Computed values

Manganese in an interstitial position in MoC in P-6m2, hexagonal was studied in r2SCAN meta-GGA, where its Mn Bader charge equals 0.18 e, its μ(Mn) equals 0 Bohr magnetons, its trace of the relaxation volume tensor equals 14.9 Å^3 and its closest Mn-C contact equals 1.73 Å. Manganese diffusing by the vacancy mechanism in W2C in P-31m, trigonal (W-site substitutional–vacancy pair, vacancy also on the W site) was studied in r2SCAN meta-GGA, where its manganese Bader net charge in the minimum-energy state equals 0.84 e, its m_Mn, lowest-energy state equals 3.12 Bohr magnetons, its relaxation volume in the lowest-energy state equals -5.9 Å^3 and its shortest Mn–C interatomic distance in the most stable configuration equals 2.02 Å. Within r2SCAN meta-GGA, manganese incorporated on the nitrogen sublattice in Ta4N3 in I4/mmm, tetragonal (vacancy-ordered rock-salt structure, lowest-energy inequivalent site) is found to have a Mn Bader charge of -1.54 e, a μ(Mn) of 0 Bohr magnetons, a trace of the relaxation volume tensor of 11.6 Å^3 and a closest Mn-Ta contact of 2.25 Å. Within r2SCAN meta-GGA, a single Mn impurity in porous organosilicate glass (SiCOH) with methyl groups numbering two-thirds of the Si atoms (charge 0 e, most stable site in each amorphous cell, cell-averaged) (remark: the glass is a bond-switching model) is found to have a net Bader charge of Mn of 1.20 e and a total magnetic moment of 5 Bohr magnetons.